Simulation summary

Task: estimate the r2SCAN+rVV10 result for a rutile cell of 8 TiO2 formula units with 2 Ti replaced with Al and 1 O atom removed ((110) film strained to lattice-match MoO2, minimum-energy configuration among those sampled, P1 space group) (remark: not checked against measurements).
Answer: effective coordination number of Ti 5.2, largest displacement of Ti from its ideal site 0.49 Å and largest displacement of O from its ideal site 0.34 Å

Q: What does r2SCAN+rVV10 give for titanium-doped ZrO2 in the polar Pca2_1 phase, Ti on 12.5% of cation sites ((111) film, -2% biaxial strain, one Zr28Ti4O64 SQS)?
A: The effective coordination number of Ti is 6.2, the mean bond length of Ti is 2.017 Å, the effective coordination number of Zr is 6.7, the mean bond length of Zr is 2.128 Å, the effective coordination number of O is 3.3 and the mean bond length of O is 2.109 Å.

Q: What does r2SCAN+rVV10 give for rutile-structured TiO2 with Al-for-Ti and F-for-O substitutions (1 and 1, respectively, per 8-f.u. supercell) ((101) film strained to lattice-match RuO2, minimum-energy configuration among those sampled, P1 space group) (remark: not checked against measurements; for one orientation of the dopants)?
A: The effective coordination number of Ti is 5.7, the largest displacement of Ti from its ideal site is 0.21 Å, the largest displacement of O from its ideal site is 0.09 Å and the largest displacement of F from its ideal site is 0.10 Å.

Q: What does r2SCAN+rVV10 give for ZrO2 with the monoclinic P21/c structure and 18.8% cationic substitution by Ti (fully relaxed Zr26Ti6O64 supercell, one special quasi-random structure)?
A: The effective coordination number of Ti is 5.6, the mean bond length of Ti is 1.992 Å, the effective coordination number of Zr is 6.7, the mean bond length of Zr is 2.134 Å, the effective coordination number of O is 3.3 and the mean bond length of O is 2.107 Å.

Q: What does r2SCAN+rVV10 give for antipolar orthorhombic (Pbca) HfO2 with Ti on 6.25% of the cation sites (clamped to the polar phase's (111) plane at +3% biaxial strain, in its own lowest orientation, one quasi-random Hf30Ti2O64 cell)?
A: The effective coordination number of Ti is 5.9, the mean bond length of Ti is 2.045 Å, the effective coordination number of Hf is 6.8, the mean bond length of Hf is 2.152 Å, the effective coordination number of O is 3.4 and the mean bond length of O is 2.143 Å.

Task: estimate the r2SCAN+rVV10 result for Ti:Hf0.5Zr0.5O2 in the non-polar Pbcn phase, 3.12% Ti on cation sites (fully relaxed Zr16Hf15TiO64 supercell, one special quasi-random structure).
Answer: effective coordination number of Ti 5.6, mean bond length of Ti 1.973 Å, effective coordination number of Hf 5.8, mean bond length of Hf 2.080 Å, effective coordination number of Zr 5.8 and mean bond length of Zr 2.095 Å

Q: What does r2SCAN+rVV10 give for perovskite-type SrTiO3 in which zirconium replaces 5 of the titanium atoms in 8 formula units (single stress-free SQS cell, P1) (remark: not checked against measurements)?
A: The effective coordination number of Ti is 5.5, the largest displacement of Ti from its ideal site is 0.16 Å, the mean bond length of Zr is 2.083 Å, the shortest bond of Zr is 2.044 Å, the effective coordination number of Zr is 6 and the largest displacement of Zr from its ideal site is 0.03 Å.

Q: What does r2SCAN+rVV10 give for tetragonal (P42/nmc) Hf0.5Zr0.5O2 with Ti on 6.25% of the cation sites (clamped to the polar phase's (111) plane at +1% biaxial strain, in its own lowest orientation, one quasi-random Hf15Zr15Ti2O64 cell)?
A: The effective coordination number of Ti is 4.9, the mean bond length of Ti is 1.929 Å, the effective coordination number of Hf is 6.1, the mean bond length of Hf is 2.108 Å, the effective coordination number of Zr is 6.7 and the mean bond length of Zr is 2.151 Å.